LiFeZr2O6 (R3) by MACE-MPA-0 (machine-learned potential) (remark: without LO-TO splitting) → highest phonon wavenumber at q = 0 (without LO–TO splitting) 656 cm⁻¹
YTiMoIr2 (I-4m2) by DFT (PBEsol) → atomic volume 19 A^3/atom
ordered Cs0.5Rb0.5AgBr0.5Cl1.5 (Cm) by DFT (PBEsol) (remark: without LO-TO splitting) → highest phonon wavenumber at q = 0 (without LO–TO splitting) 218 cm⁻¹
Pb2ZnSnSe4 (P2/m) by MACE-MPA-0 (machine-learned potential) → isotropic shear modulus μ (Hill approximation) 14.13 GPa, Young's modulus E in the Hill approximation 38.78 GPa, Poisson's ratio (Hill) 0.372, polycrystalline longitudinal sound velocity 3.119 km/s, S-wave velocity of the polycrystalline material 1.406 km/s, θ_D from elastic constants 158.2 K